DFT results

| compound | symmetry | case | theory | remark | result |
|---|---|---|---|---|---|
| Si(111), with one H on each top Si atom | - | etch step (*Si)GeF3 + HCl(g) → *SiH + GeClF3(g) (HCl breaking the last Ge-Si back bond), 1.15 nm² cell | transition-state theory on HSE06-D3(BJ)//r²SCAN+rVV10 with a ωB97M-V cluster correction | r2SCAN+rVV10 missed its lab check on barriers; a lower path may exist | log10 of the rate of passage through the TS in s⁻¹ per free site from the gas-phase reactant at 1 Torr and 25 °C -32.0; log10 of the rate of passage through the TS in s⁻¹ per free site from the gas-phase reactant at 1 Torr and 250 °C -17.2; log10 of the rate of passage through the TS in s⁻¹ per free site from the gas-phase reactant at 1 Torr and 600 °C -9.1; log10 of the rate constant in s⁻¹ for reaction from the adsorbed state at 25 °C -26.6; log10 of the rate constant in s⁻¹ for reaction from the adsorbed state at 250 °C -10.2 |
| wurtzite ZnO doped with Hf (4.17% of cation sites), charge-compensated by cation vacancies (4.17% of cation sites) | - | zero external stress, random alloy modelled by one Zn44Hf2O48 SQS | PBEsol | the same calculation in HSE06 missed its lab check | calculated bandgap (counting any defect levels) 0.53 eV |
| second intermediate in the aqueous cleavage of the Si-Ge bond of Si(GeH3)3-GeH3 (a cluster model of SiGe) by F⁻ | - | 3 further explicit waters, etchant at 1 mol/L, associative path; at this point: with the bond broken and a new group on the center | ωB97M-V/SMD//B3LYP-D4 | - | WBI of the Si–Ge bond to the leaving group 0.06; net atomic charge of the silicon centre from intrinsic atomic orbitals 0.62 e; net atomic charge of the leaving Ge from IAO population analysis -0.32 e; WBI of the newly formed Si–F bond 0.53 |
| hexagonal Zr-Pt compound Zr5Pt3 | P6_3/mcm, No. 193 | geometry optimized at the r²SCAN level | PBEsol + Boltzmann transport with a constant mean free path | the same calculation in r2SCAN missed its lab check; may not be converged; so anisotropic that a polycrystal's value can lie far from the mean | 295 K Hall concentration (unsigned, from the mean Hall coefficient) 2.73 ×10²² cm⁻³; Hall mobility per nanometre of carrier mean free path (T = 295 K) 1.45 cm2/V·s |
| diamond (carbon) | - | Co at a substitutional site, q = +1, without phonon-carrier scattering | HSE06 (partly with r²SCAN force constants) + T-matrix and Boltzmann transport | the same calculation in r2SCAN missed its lab check on dopants that give free carriers; rough, as it's largely extrapolated to long waves; from a small supercell, whose images affect the defect strongly | phonon thermal conductivity at 300 K and a defect density of 1 × 10²¹ cm⁻³ 211 W/m-K |
| TaP | I41md | free-standing 0.65 nm thick (112) film, 6 atomic layers, unlike faces with the top one Ta-terminated, 300 K, current along [11-1] | RPBE on rescaled r²SCAN geometries | not checked against measurements; functionals differ widely on its moments | ballistic conductance per unit width 2.76 G₀/nm; ballistic conductance per unit area 0.325 ×10¹⁵ S/m²; bulk-normalized ballistic conductance per area 10.5; fraction of bulk conductivity at the same constant scattering time 4.93; majority-spin ballistic conductance fraction G_maj/(G_maj + G_min) 53 % |
| Co(CH3NC(CH3)NCH2)(Me-amd) adsorbed on Co(0001) | - | Me-amd: N,N'-dimethylacetamidinate | r²SCAN+rVV10//rev-vdW-DF2 | the same calculation in rev-vdW-DF2 missed its lab check; its magnetic state may differ from rev-vdW-DF2's | ΔEf [Co(s), CH4(g), NH3(g), H2(g) reference] 9.06 eV |
| gaseous Ga(SiH3)3 | - | name: tris(silyl)gallium | binary-encounter-Bethe (BEB) theory on Hartree-Fock orbitals with an ωB97M-V threshold | not checked against measurements | electron-impact TICS at 70 eV 16.7 Å²; electron-impact TICS at 100 eV 15.4 Å²; electron-impact TICS at 200 eV 11.5 Å²; electron-impact TICS at 500 eV 6.56 Å²; electron-impact TICS at 1000 eV 3.97 Å² |
| an N dangling bond (backed by two Si) with added H near the interface of SiO2 on Si3N4 | - | 4.4 Å into the amorphous Si3N4 from interface 1 | HISS | one site in one model; a lower structure may be missing; not checked against measurements | reaction energy of passivation with H2 as the atomic reservoir, EF at midgap of amorphous Si3N4 (negative if exothermic) -1.91 eV |
| gas-phase reaction Ir(mmp)3 → Ir(mmp)2 + mmp | - | mmp: 1-methoxy-2-methyl-2-propoxo | a collision-limit estimate on ωB97M(2)//PBE0-D3(BJ) | not checked against measurements | upper-bound log10 k(p→∞) at 200 °C, with k in s⁻¹ -6.2; upper-bound log10 k(p→∞) at 300 °C, with k in s⁻¹ -1.3; upper-bound log10 k(p→∞) at 400 °C, with k in s⁻¹ 2.1 |
| monoclinic hafnia | P2_1/c, No. 14 | O-site vacancy, charge -1, spin 1/2, on the O site with 4 Hf at a mean 2.20 Å, about C1 symmetry, nucleus: Hf with 6 O at 2.02 to 2.29 Å, 3.27 Å from the atom with the most spin | HSE06 | hardly checked against measurements for such a metal; the orbital term is left out, and may be large; the isotropic part lacks core polarization | smallest-magnitude principal value of the ¹⁷⁷Hf hyperfine tensor 2.64 MHz; hafnium-177 hyperfine interaction tensor eigenvalue with the middle absolute value -5.17 MHz; ¹⁷⁷Hf principal hyperfine coupling constant (largest in magnitude) -10.4 MHz |
| clean ruthenium (0001) surface | - | reaction [CH2O3S]H* + RuO4 → [CH2O3S]ORuO2(OH)* at a full inhibitor layer of methanesulfonic acid (bound by MeSO3H → CH3SO3* + ½ H2; 5.7 per nm²), 1.57 nm² supercell | optB88-vdW//r²SCAN+rVV10 | not checked against measurements; the adsorbed precursor is ionized, so this holds only at about one per cell | ΔE‡ (from the adsorbed state) 1.44 eV |